DFT results

HSE06 run on AlBP2 (space group P-4m2), -0.5% biaxial strain in the (001) plane finished: computed smallest direct gap = 1.582 eV
PBEsol run on ZnAl2SnSb4 (space group #121) finished: computed smallest direct gap = 0.465 eV
r²SCAN run on beta-TeO3 finished: computed smallest direct gap = 1.979 eV
HSE06 run on Mg5Se2Te3 (space group I-4m2), -0.8% uniaxial strain along [001] finished: computed smallest direct gap = 3.070 eV
GW (G0W0 from r2SCAN) run on MgSnO3 (space group #155) finished: computed smallest direct gap = 4.644 eV
vdW-DF-cx run on KBrCl2 (space group R-3m), on the lattice of RbBrCl2 finished: computed smallest direct gap = 2.252 eV
M11 run on BeSe (space group #164) finished: computed smallest direct gap = 9.500 eV [experimental value: BeSe (zincblende, F-43m): smallest direct gap = 5.5 eV (direct gap at zone centre)]
DD-r2SCANH run on SrPbO2 (space group #59), keeping the SrSnO2 lattice finished: computed smallest direct gap = 2.845 eV
r²SCAN run on ZnTl2Se4 (space group #111) finished: computed smallest direct gap = 0.391 eV
HSE06 run on Cd2Mg2SeTe3 (space group P3m1), +4.5% shear strain between [1-100] and [11-20] finished: computed smallest direct gap = 1.908 eV
HSE06 run on GaAl2As3 (space group #119), +1.2% equibiaxial strain in (110) finished: computed smallest direct gap = 2.052 eV
PBEsol run on MgZn3Ge4As8 (space group #1) finished: computed smallest direct gap = 0.227 eV
PBEsol0 run on tetragonal BaO2, sheared by +2.4% between the [001] and [110] axes finished: computed smallest direct gap = 4.439 eV
B3LYP run on HfPt2O6 (space group P-31m) finished: computed smallest direct gap = 3.628 eV
PBEsol run on ZnTa2N4 (space group #227) finished: computed smallest direct gap = 0.215 eV
LDA run on Zn3SSe2 (space group #119), +2.4% equibiaxial strain in (001) finished: computed smallest direct gap = 1.115 eV
HISS+SOC run on Al6GaP3As4 (space group #160) finished: computed smallest direct gap = 2.757 eV
PBEsol run on Rb2CaThO4 (space group #10) finished: computed smallest direct gap = 3.183 eV
HSE06 run on Pb2Sn2SeTe3 (space group #160), -1% equibiaxial strain in (0001) finished: computed smallest direct gap = 0.665 eV, strain energy = 1.345 meV atom⁻¹, mean biaxial stress (tension positive) = -0.673 GPa
r2SCAN0 run on CdI2-type SiS2, uniaxial [11-20] strain of +0.5% finished: computed smallest direct gap = 3.860 eV
r²SCAN run on CdHg4Zn3S8 (space group #160) finished: computed smallest direct gap = 0.556 eV
PBEsol run on Cu2MgSiSe2Te2 (space group #5) finished: computed smallest direct gap = 0.762 eV
PBEsol run on MgZn7S5Se3 (space group #156) finished: computed smallest direct gap = 1.485 eV
HSE06 run on MnPtO3 (space group R-3) finished: computed smallest direct gap = 3.128 eV, maximum atom-resolved spin moment = 4.318 Bohr magnetons